ordered La2FeAl0.5Ga0.5C [I4/mmm, #139] by LDA+SOC -> theoretical bandgap energy 0.00 eV
thallium monochloride(001) surface [Fm-3m, #225], 9.5 Å film by TASK -> theoretical Eg (direct) 4.754 eV; vs lab value: bulk TlCl (Pm-3m): smallest direct gap 3.42 eV
MgRh3B [C2] by r²SCAN+SOC -> near-Fermi-level density of states (DOS, window half-width ≈ 0.4 eV) 0.627 states/eV per atom
CoCuS2 [R-3m, #166] by TM -> hole conductivity effective mass (directional harmonic mean) 0.996 mₑ